First-principles data

Task: estimate the HISS result for Ba2SrCl6 (Immm).
Answer: theoretical max. energy gap near EF 7.401 eV and theoretical highest occupied to lowest unoccupied eigenvalue gap 7.401 eV

Task: estimate the mBJ result for a Ge_As center (site 2 of 2) in monoclinic ordered AlAs0.8Sb0.2 (Cm, monoclinic) (sublattice concentration 1/12).
Answer: theoretical max. energy gap near EF 1.611 eV and theoretical highest occupied to lowest unoccupied eigenvalue gap 0.000 eV